Computed values

am-InGaZnO$_{4}$, O atom (bonded to 2 In and 2 Zn; to 2 In and 1 Zn without the defect; 3.18 Å from the defect) at interstitial H (charge +1; as a hydroxyl; nearest metals Zn at 2.3 Å, Zn at 2.3 Å, Zn at 2.5 Å, In at 2.6 Å and Ga at 2.9 Å) / r2SCAN meta-GGA (remark: such values missed their lab check; a learned potential made the glass) / quadrupole coupling C_Q of ¹⁷O: 3.00 MHz / field-gradient asymmetry η: 0.39